[PBEsol ΔSCF on r2SCAN+rVV10 geometries] clean TiN(100) surface, surface Ti atom (bonded to 5 N, and to 2 C of the adsorbate; 0.3 Å above the adsorbate-free surface's top heavy atom) beside intact adsorbed tricarbonyl(2,3-dimethylbutadiene)ruthenium, adsorbed at an areal density of 0.86/nm² (remark: its lab check passed, but had no case like this; its calibration, in a metal, may not carry over): Fermi-referenced Ti 2p3/2 XPS binding energy calibrated to a single measured peak = 454.88 eV
[RPBE ΔSCF on r2SCAN+rVV10 geometries] pristine (001) facet of C54-type TiSi₂, surface Ti atom (bonded to 8 Si, and to Cl of the adsorbate; 0.1 Å above the adsorbate-free surface's top heavy atom) beside reacted ClF3 (split into Cl (on Ti) and 3 × F (on Ti)), adsorbed at an areal density of 0.64/nm² (remark: its lab check passed, but had no case like this; the thin slab distorts; the surface is metastable, as it has a lower form; its calibration, in a metal, may not carry over; other products may be lower): Fermi-referenced Ti 2p3/2 XPS binding energy calibrated to a single measured peak = 454.28 eV
[PBEsol ΔSCF on r2SCAN+rVV10 geometries] hydroxylated (001) surface of anatase TiO₂ with 4.7 terminal OH groups per nm², surface Ti atom (bonded to 6 O; 1.5 Å below the adsorbate-free surface's top heavy atom) beside the adsorbed product of the step O-TiCl3* + H2O → O-TiCl2(OH)* + HCl (earlier: TiCl4 binds at O-H and loses Cl as HCl), adsorbed at an areal density of 0.78/nm² (remark: its lab check passed, but had no case like this; the real surface's full reconstruction is left out; its calibration, in a metal, may not carry over; the product may have lower forms; less sure for a transition metal in a compound): Ti 2p3/2 core ionization energy (relative to the vacuum level of the surface with no adsorbate, calibrated using one experimental peak) = 463.13 eV
[LAK ΔSCF on r2SCAN geometries] O-enriched TiN(001)/monoclinic HfO₂(010)/TiN(001) heterostructure (O excess of 7.5 nm⁻²), Ti atom (bonded to 2 O at 1.87 to 2.01 Å and 5 N at 2.09 to 2.40 Å; in the electrode's outer plane) in a stack (remark: atoms' shifts narrowly missed their lab check; one small model of the interface): XPS binding energy of Ti 2p3/2 with respect to the Fermi level, calibrated to a single experimental line = 456.19 eV, shift in Ti 2p binding energy from its average over the electrode's interior titanium atoms = 1.17 eV